Computed values

formula  space group  theory  cohesive energy E_coh from ACFDT-RPA [eV per atom]
Co3Be2B  Cmmm  the RPA on formation and cohesion (on r²SCAN's orbitals)  4.36
CaCoC  P21/c  the RPA on formation and cohesion (on r²SCAN's orbitals)  4.36